Task: estimate the r²SCAN+rVV10 result for ScAuO2 (P6_3/mmc).
Answer: magnetic moment per atom 0.00 μ_B/atom

Task: estimate the DFT-PBE result for hexagonal Gd2O2S (P-3m1).
Answer: bulk modulus K 111 GPa